formula; symmetry; system; functional; remark; result; measured
PdAu3; -; slab model of the (111) surface, ~9 Å thick, outermost Au replaced by Cd; GGA-PBEsol; -; "⟨d_NN⟩ 2.805 Å; thickness between the outermost atoms 7.282 Å; substituent–host nearest-neighbor distance in the film 2.861 Å"; -
A15 Cr3Ge; -; neutral point defect V_Ge, 32 atoms/cell; GGA-PBEsol; -; average DOS within approximately ±0.4 eV of the Fermi level 0.722 states/eV per atom; -
ZnRh2O4; Fd-3m; -; LDA; -; computed bandgap energy 0.89 eV; band gap = 2.2 eV (spinel, approximate value)
baddeleyite (ZrO2); -; (001) facet, film 7.8 angstroms in thickness; HSE06@PBE; -; electron affinity 2.55 eV; ZrO2 (phase not stated): electron affinity = 2.5 eV
GaAl5As6; Pmm2; point defect Se_As (site 3 of 4), doped with 16.7% selenium; r²SCAN; -; "computed widest band gap in the vicinity of the Fermi level 1.377 eV; computed energy gap between occupied and unoccupied states 0.000 eV"; -
LiCoO2; P6_3mc; -; revTPSS; -; computed direct gap E_g,dir 1.363 eV; -
Li4ZnCd3As4; P-43m; neutral point defect V_Li (4-fold site), pure-element reservoirs, 24-atom supercell; PET-OMat-S+D3(BJ) (machine-learned potential); -; defect formation enthalpy ΔH_f 1.79 eV; -
face-centered cubic Ir; -; -; PW91; -; K_0 339 GPa; bulk modulus = 355 GPa (fcc)
hcp Al(10-10) slab; -; film 7.4 angstroms in thickness; WC; doubtful; average DOS within approximately ±0.2 eV of the Fermi level 0.481 states/eV per atom; -
AgRh; P4/mmm; -; GGA-PBEsol; -; V/N 15.1 Å³/atom; -
AuIn(110) slab; P4/mmm; film 15.6 angstroms in thickness; PET-OMAD-S (machine-learned potential); -; γ_surf 0.46 J/m^2; -
Cs2PbGeI2Br4; I4/mmm; -; GGA-PBE; doubtful: it includes the strain energy of another functional's geometry; formation enthalpy -1.23 eV/atom; -
Co2ZrSi2; I4/mmm; neutral point defect V_Co, 25 atoms/cell; GGA-PBEsol; -; average DOS within approximately ±0.4 eV of the Fermi level 0.567 states/eV per atom; -
ordered Ta0.25Nb0.75N; P-6m2; point defect Sn_Nb, 1/9 substitution; GGA-PBE; doubtful: it includes the strain energy of another functional's geometry; substitutional energy 5.46 eV; -
SrMg4Ti; P-6m2; neutral Mg-on-Ti antisite, 36-atom cell; LDA; -; "average DOS within approximately ±0.4 eV of the Fermi level 0.942 states/eV per atom; spin polarization P close to the Fermi level -0.44 %; total spin magnetic moment of the cell 1.125 μB; highest spin moment of any atom 0.225 μB"; -
AlBN2; Pmc21; (010) surface, 20.1 Å film; TPSS; -; ionisation energy 5.19 eV; -
Ti4CN3; Pm-3m; -; LDA; -; "polycrystalline shear wave velocity 6.479 km s⁻¹; Debye temperature Θ_D from the average sound velocity 1017 K"; -
fcc Pd; -; -; EAM (force field); -; "longitudinal acoustic velocity (polycrystalline average) 4.659 km s⁻¹; polycrystalline shear wave velocity 2.028 km s⁻¹; Debye temperature Θ_D from the average sound velocity 278.3 K"; longitudinal speed of sound = 4.599 km/s (298 K, quasi-isotropic), transverse speed of sound = 1900 m/s (fcc), Debye temperature = 274 K (bulk value)
TiOBr; Pmmn; isolated sheet, 1 monolayer; PBE+D3(BJ); -; "⟨d_NN⟩ 2.179 Å; thickness between the outermost atoms 5.263 Å; lattice parameter a 3.336 Å; b-axis length 3.973 Å"; -
KNbO3; Amm2; neutral K vacancy, 30-atom cell, from the pure elements; MACE-MPA-0 (machine-learned potential); -; defect formation enthalpy ΔH_f 3.67 eV; -
WMo2S4TeSe; -; isolated sheet; Stillinger-Weber (force field); -; alloy formation energy referenced to the corresponding WMo2S4Se2 and WMo2S4Te2 sheets 36.96 meV per atom; -
ordered W0.5Mo0.5; -; slab model of the (001) surface, t_film ≈ 13 Å, surface ∥ parent {110}_cubic; PBEsol+SOC; -; WF 4.78 eV; -
Li2ZrRh4Bi; R-3m; -; GGA-PBEsol; -; average DOS within approximately ±0.4 eV of the Fermi level 0.339 states/eV per atom; -
MnP-type PdSi; Pnma; (100) surface, 11.1 Å film; r²SCAN; -; γ_surf 1.67 J/m^2; -